Calculated properties

Formula  Case  Method  Remark  E_max(proposed path) − E(adsorbed reactant) [eV]
reaction Co(Me-amd)2* → Co(Me-amd)* + Me-amd* on Si-terminated CoSi2(111) precovered with 5.4 CH3 per nm²  1.49 nm² cell, Me-amd: N,N'-dimethylacetamidinate  optB88-vdW//rev-vdW-DF2  the same calculation in rev-vdW-DF2 missed its lab check on clean surfaces' barriers; the surface itself rearranges; an adsorbed state may be short-lived; the barrier may be far too high, as the path may not begin at the reactant's lowest pose; the barrier may be far too high, as the top wasn't joined to the reactant; no saddle, as the path falls straight to the products  0.26
reaction MoCp2Cl2* → MoCp2Cl* + Cl* on Mo(110) precovered with 6.8 Cl per nm²  cell cross-section 1.75 nm^2  optB88-vdW//rev-vdW-DF2  the same calculation in rev-vdW-DF2 missed its lab check on clean surfaces' barriers; an adsorbed state may be short-lived; no saddle, as the path falls straight to the products  0.22